DFT results

Crystal; Space group; System; Theory; Remark; Result
HfO2:Ba (Pca2₁, 3.12% cation-site substitution, 1.56% of O sites vacant for charge balance); -; Hf31BaO63 SQS (one configuration), (111) film strained biaxially by 0%, collective polarization reversal with role reversal of polar and spacer layers; DFT (r2SCAN); "the same calculation in r2SCAN+rVV10 missed its lab check; another path to the same state is lower; real films switch at far lower fields"; "Ec (intrinsic, max. path slope, forward) 12.6 MV/cm; intrinsic Ec from the steepest slope of the path (backward) 9.3 MV/cm"
hexagonal SiC (4H, P6₃mc) with 1.3×10²¹ Sn atoms/cm³ occupying 2.78% of the C positions; -; periodic supercell, dopant charge state q = 0, h site next to 4 Si, undoped r2SCAN cell parameters, site point group 3m, SOC not included; TASK on r²SCAN geometries; "not checked against measurements; another form is close in energy, and other methods may prefer it; the valence band edge is ill-defined"; "Ev(doped) − Ev(undoped) for the lowest sublevel of the split edge -0.218 eV; weight of the lowest split VBM level in the spectral function 76 %; change in energy with doping of the next-to-lowest level arising from valence band edge splitting 1.466 eV; share of the valence-band-edge spectral weight in the second-lowest split level 17 %"
reaction (CH3)3CNH2* + O* → CH3C(CH2)(CH3)NH2* + OH* on the W(110) surface; -; -; optB88-vdW//rev-vdW-DF2; not checked against measurements; reaction energy with each species adsorbed separately 0.72 eV
wurtzite Al0.67Sc0.33N with 16.7% Ga on the cation sublattice; -; (0001) film with εxx = εyy = -1% in the film plane, one Al24Sc16Ga8N48 SQS supercell, all dipoles reversed together via the layered hexagonal structure; HSE06 on r²SCAN+rVV10 geometries; not checked against measurements; activation barrier for ferroelectric switching 335.2 meV per formula unit
gas-phase reaction Sn(NEt2)4 + HF → SnF(NEt2)3 + HNEt2; -; -; PBE0-D3(BJ); "not checked against measurements; the reactants first form a complex; the barrier from the reactants' complex may be much higher"; "ΔH‡ (298 K), one step, relative to separated reactants -55.3 kJ mol⁻¹; activation entropy at 298 K and 1 bar for a single step, relative to separated reactants -162 J/(mol K)"
SiH3(NMe2) adsorbed on fluorinated monoclinic ZrO2(-111), with 18.0 F per nm²; -; adsorbed without dissociation, 0.75/nm²; r²SCAN+rVV10; "the surface is metastable, as it has a lower form; a bond of the surface opens"; "minimum N-Zr distance between adsorbate N and surface Zr 2.49 angstrom; maximum adsorption-induced Si–N bond length change 0.109 angstrom; maximum adsorption-induced C–N bond length change 0.046 angstrom; maximum adsorption-induced Si–H bond length change -0.013 angstrom"
a single Ru adatom on α-cristobalite SiO2(101) with 4.9 Si-H per nm²; -; including any reaction with the surface; HSE06+D3(BJ)//r²SCAN+rVV10; "the same calculation in r2SCAN+rVV10 missed its lab check; it reacts with the surface, and a lower structure may well be missing"; −E_ads, relative to the free atom (positive for stable adsorption) 1.95 eV
2H-WS2 (P63/mmc) with V on 4.17% of the W sites (7.7×10²⁰ cm⁻³); -; bulk layered crystal, periodic array of neutral dopants, at the undoped r2SCAN+rVV10 lattice, no spin-orbit coupling; TASK on r²SCAN+rVV10 geometries; not checked against measurements; "energy of the conduction valley at 0.25 of the way from K to H relative to the band edge (undoped host) 0.022 eV; change on doping in the energy of the conduction valley at 0.25 of the way from K to H relative to the band edge -0.024 eV"
aqueous [Cu(C10H12N2O8)]²⁻; -; "distorted octahedral, doublet, ligand bound by 2 amine N and 4 carboxyl O; ligand, in any protonation state: ethylenediaminetetraacetate"; ωB97M-V/SMD//B3LYP-D4 with no outer waters; -; "q_IAO(Cu) 1.39 e; intrinsic atomic orbital charge on the ethylenediaminetetraacetate ligand -3.39 e; integrated spin density on Cu 0.76"
reaction Mo((CH3)3CN)(N(CH3)2)2* → Mo((CH3)3CN)(N(CH3)2)* + N(CH3)2* on Mo(111); -; -; r²SCAN+rVV10//rev-vdW-DF2; the same calculation in rev-vdW-DF2 missed its lab check; forward activation barrier from the adsorbed reactant 0.08 eV
SiF2CH3* → SiFCH3* + F* on the Si-terminated TaSi2(10-12) surface; -; -; harmonic transition-state theory on r²SCAN+rVV10//rev-vdW-DF2; "the same calculation in rev-vdW-DF2 missed its lab check on barriers; the saddle has no imaginary mode on a rigid slab; a lower minimum than the products' lies just after the saddle"; common logarithm of the rate constant of the back reaction in s⁻¹ per site, at 300 °C and unit coverages 13.1
Ru2Si; Pnma, no. 62; randomly distributed substitutional Si on Ru sites, 6.2 defects per 100 lattice sites, i.e. 9% of the Ru sublattice; DFT-PBEsol; -; "mass per unit volume 9.27 g/cm³; ΔV/V0 vs. the defect-free crystal with equal site count (uncertainty ≥ 0.5 percentage points) 0.5 %"
gas-phase dissociative ionization e⁻ + VCp2 → VCp⁺ + Cp + 2 e⁻; -; -; ωB97M-V//ωB97X-D3(BJ); not checked against measurements; thermodynamic threshold energy at 0 K 10.66 eV
gaseous Mo(NH2)4; -; -; ωB97M(2)//PBE0-D3(BJ); -; ΔEST (ET − ES) 40.6 kJ mol⁻¹
hafnium with 2 N(CH3)2 ligands on the Hf/N-terminated HfN(100) surface; -; -; rev-vdW-DF2; the program warned about an electronic state; "total net Bader charge summed over the adsorbate atoms -0.35 e; work-function difference between the surface with and without the adsorbate, one adsorbate per 1.03 nm² -0.24 eV; largest harmonic frequency of the adsorbed species 2992 1/cm"
disordered RuO2 layer on Ru(0001), with 3.8 OH per nm² (a model of ruthenium's native oxide); -; "HfCl4 adsorbed on a full inhibitor layer of bis(dimethylamino)dimethylsilane (bound by SiMe2(NMe2)2 + H* → SiC4H12N* + C2H7N; 1.9 per nm²), less one molecule per cell,, 1.57 nm² cell"; r²SCAN+rVV10; one patch of a glass that a learned potential made; "shortest Cl–H distance between the molecule and the surface (Cl in the molecule, H in the surface) 1.96 angstrom; shortest Hf–O distance between the molecule and the surface (Hf in the molecule, O in the surface) 2.13 angstrom; z-position of the precursor Hf relative to the top heavy atom of the undisturbed layer -0.4 angstrom; total Bader charge of the adsorbed molecule -0.16 e"